1. [Cr(H2O)6]³⁺(aq) + HPO4²⁻(aq) ⇌ [Cr(HPO4)(H2O)5]⁺(aq) + H2O, ligand, in any protonation state: phosphate: r2SCAN-D4/SMD//B3LYP-D4 with 12 explicit outer waters (remark: the same calculation in ωB97M-V/SMD missed its lab check; the method's mean absolute error on like measurements is 1.9 log units) log10 of the binding constant at 25 °C 9.8
2. amorphous 1:3:2 indium-gallium-zinc oxide, O atom (bonded to 1 In, 1 Ga and 2 Zn at 1.89 to 2.25 Å), non-defective cell, melt-quench realization 7: r2SCAN with semicore states (remark: such values missed their lab check; a learned potential made the glass) quadrupole coupling C_Q of ¹⁷O 1.70 MHz